Compound, Space group, Case, Theory, Result
W3Mo4, Fmm2, at 6 GPa, r2SCAN, longest Mo–neighbour distance in the first coordination sphere 2.725 angstrom; ΔV/V_0 -1.942 %
V7Mo2, "C2/m, monoclinic", +2.25% equibiaxial strain in (100), r2SCAN, longest Mo–neighbour distance in the first coordination sphere 2.650 angstrom; perpendicular strain ε_⊥ along the (100) normal -2.152 %